Compound & Symmetry & Functional & Shear modulus [GPa] & Young's modulus [GPa] \\
\hline
Sc$_6$Al$_2$N & Fm$\bar{3}$m & PBEsol & 58 & 142 \\